Compound, Space group, System, Functional, Mean outward displacement of first-shell atoms from the defect site [angstrom], Maximum host-atom displacement [angstrom]
PbSnSe₂, P1, "neutral Se-on-Pb antisite (Se_{Pb}) (site 3 of 3), 24-atom host supercell", PBEsol, -0.044, 0.235